Within r²SCAN, MgCoGa3O7 [Cmme] is found to have a largest atomic spin magnetic moment of 3.020 Bohr magnetons.
Within r²SCAN, Al<sub>3</sub>O<sub>6</sub>Sc [R3] (+3.6% uniaxial strain along [0001]) is found to have a strain energy of 12.56 meV atom⁻¹ and a uniaxial stress σ (positive in tension) of 12.06 GPa.
CdGaLiPt [F-43m] was studied in GGA-PBEsol, where its cell volume per atom equals 15.4 Å³ per atom.
O<sub>4</sub>SiSn [Cmmm] (+1.6% biaxial strain in the (001) plane) was studied in GGA-PBEsol, where its strain energy equals 6.000 meV atom⁻¹ and its mean in-plane stress (negative in compression) equals 6.129 GPa.